r2SCAN+rVV10 predicts that the band of the antisymmetric deformation of CH3 bonded to N (12 modes per cell) at the reacting site after the step Al-O-H* + Hf(NMe2)4 → Al-O-Hf(NMe2)3* + HNMe2 (earlier: AlMe3 monomer binds at O-H and loses Me as CH4, then H2O replaces the grafted group's Me with OH, releasing CH4 (twice)) on Q³ α-cristobalite SiO2(101) surface (4.9 SiOH nm⁻²) (cell covering 1.6 square nanometres) (remark: not checked against measurements; the product may have lower forms) has an integrated IR absorption intensity per cell, polarised along the surface normal of 30 km/mol.

DFT-PBEsol predicts that the band of the Si-N stretch of NH bonded to Hf and Si (one mode per cell) at the reacting site after the step N-H* + Hf(MeCp)2Me(OMe) → N-Hf(MeCp)2(OMe)* + CH4 on β-Si3N4(0001) surface terminated with 6.0 NH2 and 6.0 NH per nm² (cell covering 1.5 square nanometres) (remark: not checked against measurements; the product may have lower forms; rough, from few k-points) has an IIR per cell (in-plane, x + y) of 72 km/mol.

DFT-PBEsol gives the band of the torsion of OH bonded to Hf (mixed with the Hf-O stretch of OH bonded to Hf; one mode per cell) at the reacting site before the step OH* + MeSO3H → O3SMe* + H2O on hydroxylated (-111) face of monoclinic-phase HfO2 with singly coordinated OH at 2.3 nm⁻² and bridging OH at 2.3 nm⁻² (cell covering 1.3 square nanometres) (remark: not checked against measurements; rough, from few k-points) an IIR per cell (in-plane, x + y) of 45 km/mol.

DFT-PBEsol predicts that the band of the bend of SiH bonded to Ge and two Si (2 modes per cell) beside the reacting site before the step GeH4(g) → GeH3* + H* (at two bonded surface atoms (bare Ge and bare Ge)) on otherwise H-saturated Si(110) surface (cell covering 1.3 square nanometres) (remark: not checked against measurements) has an integrated IR absorption intensity per cell, polarised along the surface normal of 0.9 km/mol.

r2SCAN+rVV10 gives the band of the symmetric Ga-C stretch of CH3 bonded to Ga (one mode per cell) at the reacting site before the step O-GaMe2* + H2O → O-GaMe(OH)* + CH4 (earlier: GaMe3 binds at O-H and loses Me as CH4) on a-InGaZnO4 surface at a coverage of 6.9 OH/nm² (cell covering 1.2 square nanometres) (remark: not checked against measurements; one small patch, and a learned potential made the glass) an integrated IR absorption intensity per cell, polarised along the surface normal of 14 km/mol.

r2SCAN+rVV10 predicts that the band of the symmetric Mo-N stretch of NH bonded to C and two Mo (mixed with the skeletal bend at C bonded to two C, Mo and N; one mode per cell) at the reacting site after the step aniline → NHPh* + H* (aniline dissociates at a bond to H) on clean Mo(110) surface (cell covering 1.1 square nanometres) (remark: not checked against measurements; the product may have lower forms) has an integrated IR absorption intensity per cell, polarised along the surface normal of 0.4 km/mol.